According to DFT (PBE), orthorhombic WReOs7Pd (Amm2, no. 38) has a density of 20.65 g cm⁻³, a formation energy with respect to competing phases of 50 meV atom⁻¹, a cohesive energy of 7.89 eV/atom and a density of states at the Fermi level of 0.58 per eV per atom.
According to r²SCAN+U, tetragonal Cs3CrF5 (P4/mbm, no. 127) has a density of 4.39 g cm⁻³ and a formation energy with respect to competing phases of 64 meV atom⁻¹.
According to r²SCAN+rVV10, rhombohedral RhTeCl (R3m, no. 160) has a density of 6.27 g cm⁻³, a formation energy with respect to competing phases of -35 meV atom⁻¹ and a cohesive energy of 3.91 eV/atom.
According to r2SCAN meta-GGA, rhombohedral NaSr4N2I3 (R3m, no. 160) has a density of 4.65 g cm⁻³ and a cohesive energy of 3.48 eV/atom.